* (101)-oriented alpha-cristobalite SiO₂ with a silanol number of 4.9 OH/nm2 (all single silanols), reaction O-SiMe(OMe)2* + H2O → O-SiMe(OH)(OMe)* + MeOH (co-reactant's ligand exchange; following O-H* + SiMe(OMe)3 → O-SiMe(OMe)2* + MeOH; the grafted Si is bonded to one O of the surface), computational cell spanning 1.63 nm^2: r2SCAN+rVV10 ε_HOMO of the product slab relative to the vacuum level after removal of any volatile product -7.31 eV, E_LUMO − E_vac of the slab after reaction, with any gaseous byproduct removed -1.43 eV, change in outward dipole moment per cell from the pre-reaction to the post-reaction surface (any gaseous product removed) -0.47 e Å
* crystalline Ge(001) with a nitrided GeO₂ overlayer, O atom (bonded to 2 Ge at 1.74 to 1.77 Å with an angle of 128°; 3.2 Å from the defect's centre; 0.6 Å into the amorphous GeO2 from the interface) at a Ge dangling bond (backed by three Ge) with added F (charge 0; 0.7 Å into the Ge from the interface) in a stack: HSE06 ΔSCF (remark: atoms' shifts narrowly missed their lab check; one small model of the interface) E_B − ⟨E_B⟩ for O 1s (average taken inside the amorphous GeO₂ without the defect) -0.98 eV